First-principles data

SevenNet-0 (machine-learned potential) predicts that tetragonal TaPd7 (I4/mmm) ((110) biaxial strain, ε_∥ = +3%, ε_⊥ = 0) has a total energy per atom referenced to zero strain of 27.23 meV per atom and an average in-plane normal stress (+ tensile, − compressive) of 8.499 GPa. optB88-vdW gives trigonal GeP (P-3m1) an isotropic shear modulus μ (Hill approximation) of 30.71 GPa, a Young's modulus E in the Hill approximation of 72.12 GPa, an elastic modulus C11 of 131.0 GPa, an elastic modulus C12 of 30.05 GPa, an elastic modulus C13 of 22.28 GPa and an elastic modulus C33 of 25.44 GPa. r²SCAN gives rhombohedral LiLu2FeO6 (R-3) (all spins aligned parallel) a maximum local spin moment of 2.379 Bohr magnetons. MACE-MPA-0 (machine-learned potential) gives cubic IrSi2 (Fm-3m) an isotropic shear modulus μ (Hill approximation) of 31.08 GPa, a Young's modulus E in the Hill approximation of 88.39 GPa, an elastic modulus C11 of 219.3 GPa, an elastic modulus C12 of 174.0 GPa, an elastic modulus C44 of 38.40 GPa and a Poisson's ratio from the Hill-averaged bulk and shear moduli of 0.422.